Calculated properties

Calculations on the reaction CoCp(CO)2* → Co(CO)2* + (Cp)* on Si-terminated CoSi2(111) precovered with 2.0 (Cp) per nm² (slab cell with a surface area of 1.49 nm²) with rev-vdW-DF2 (remark: the layer rearranges into a higher form than its reference, and a lower one may exist; the search may have missed a lower arrangement of the layer; DFT didn't follow the whole path) yield a Co-C distance in the transition state (breaking bond) of 2.08 Å, a magnitude of the transition state's imaginary frequency (rigid slab) of 97 cm-1, a net Bader charge on the adsorbate in the transition state of -0.75 e and a zero-point correction to the forward barrier of -0.08 eV. Calculations on a Ge substitutional on Zn in zinc blende ZnSe (net magnetization 1 μB (q = +1), 0 μB (q = 0)) with DD-r2SCAN yield a transition level above valence band (+1/0) of 1.46 eV and a transition level below conduction band (+1/0) of 1.35 eV. Calculations on the aqueous cleavage of the Si-O bond of Si(OSiH3)3-OH (a cluster model of SiO2) by F⁻ (3 further explicit waters, etchant at 1 mol/L, associative path) with LC-ωPBE-D3(BJ)/SMD//B3LYP-D4 (remark: this method missed its lab check) yield a Gibbs energy of the intermediate relative to the separated reactants (adduct, 25 °C) of 32.6 kJ/mol and a Gibbs energy of the product complex relative to the separated reactants (25 °C) of 93.0 kJ/mol. With PBEsol on r2SCAN geometries, we obtain for La dissolved in AlMo<sub>3</sub> in Pm-3n (element-rich limits at μ<sub>i</sub> = μ<sub>i</sub>(pure element) or where a vacancy formation energy reaches zero, other compounds neglected) (remark: the same calculation in r2SCAN missed its lab check) an equilibrium activation energy of diffusion by Mo vacancies, from its most stable site (Mo-rich) of 5.71 eV and an equilibrium activation energy of diffusion by Mo vacancies, from its most stable site (Al-rich) of 5.39 eV. Calculations on gaseous WO(NMe2) (name: (dimethylamido)oxotungsten) with binary-encounter-Bethe (BEB) theory on G0W0 levels//ωB97X-D3(BJ) (remark: not checked against measurements) yield a total electron-impact ionization cross section at 50 eV of 15.0 Å², a total electron-impact ionization cross section at 70 eV of 15.8 Å², a total electron-impact ionization cross section at 100 eV of 15.4 Å², a total electron-impact ionization cross section at 200 eV of 12.3 Å², a total electron-impact ionization cross section at 500 eV of 7.30 Å² and a total electron-impact ionization cross section at 1000 eV of 4.44 Å². With TASK on r2SCAN geometries, we obtain for ZnTe (F-43m) with P on 6.25% of the Te sites (1.1×10²¹ cm⁻³) (periodic array of neutral dopants, at the undoped r2SCAN+rVV10 lattice, no spin-orbit coupling) (remark: not checked against measurements) a number of free holes per dopant of 1. Calculations on a subsurface F interstitial in CoAl(110) (Al/Co termination) (fluorine overlayer of 4.4 atoms/nm² (3 per cell), most loosely bound atom at its most stable interstitial site within a depth of 2.15 Å, others left adsorbed) with RPBE on rescaled rev-vdW-DF2 geometries (remark: the same calculation in rev-vdW-DF2 missed its lab check on pure metals) yield an energy relative to F on the surface of 4.50 eV. With HSE06, we obtain for boron substituting for a threefold-coordinated silicon atom bonded to three nitrogen atoms close to the interface of SiO<sub>2</sub> on Si<sub>3</sub>N<sub>4</sub> (within non-crystalline Si<sub>3</sub>N<sub>4</sub>, 6.8 Å from interface no. 1) (remark: one site in one model; a metastable level; the carrier is trapped on other atoms nearby; this method missed its lab check) a transition level above valence band of amorphous Si3N4 (-1/-2) of 2.61 eV.